Relaxed structures from a DFT study of the gas-phase reaction Hf(N(CH3)2)3Cp + HOSiH2OSiH2OH → Hf(OSiH2OSiH2OH)(N(CH3)2)2Cp + HN(CH3)2; second reactant: a molecular model of a pair of neighbouring silanols, surface modeled: silica

They can include metastable forms and fragments. Learned potentials proposed many of the starting structures.

The reactants' complex (11 C, 29 H, 1 Hf, 3 N, 3 O and 2 Si atoms, singlet), relaxed in ωB97X-D3(BJ):
49
pbc="F F F"
Hf 0.107 -0.619 -0.747
C -0.208 2.375 -2.035
H 0.594 2.582 -2.769
H -1.078 1.99 -2.583
H -0.498 3.344 -1.586
N 0.231 1.43 -1.022
C 1.333 1.986 -0.235
H 1.762 1.23 0.443
H 2.151 2.342 -0.889
H 1.008 2.828 0.401
C 2.302 -2.64 -1.066
H 3.237 -2.79 -0.492
H 1.502 -3.159 -0.51
H 2.419 -3.16 -2.039
N 1.99 -1.235 -1.233
C 2.981 -0.539 -2.025
H 3.973 -0.538 -1.531
H 3.111 -1.006 -3.022
H 2.684 0.508 -2.184
C -1.227 -1.25 2.056
H -2.024 -0.584 1.698
H -1.568 -2.299 1.959
H -1.099 -1.055 3.138
N 0.016 -1.003 1.329
C 1.128 -1.698 1.978
H 1.231 -1.382 3.033
H 2.076 -1.471 1.469
H 0.99 -2.798 1.978
C -2.244 -1.528 -1.033
H -2.913 -1.552 -0.175
C -2.128 -0.467 -1.957
H -2.682 0.47 -1.908
C -1.146 -0.827 -2.918
H -0.813 -0.217 -3.758
C -0.665 -2.12 -2.593
H 0.099 -2.674 -3.136
C -1.333 -2.549 -1.416
H -1.184 -3.499 -0.902
O 0.503 1.379 2.743
H 0.313 0.591 2.173
Si -0.599 1.883 3.832
H -0.018 3.076 4.491
H -0.926 0.838 4.835
O -2.017 2.292 3.111
Si -2.416 2.857 1.628
H -1.592 4.062 1.333
H -3.859 3.179 1.66
O -2.195 1.742 0.451
H -1.309 1.679 0.024
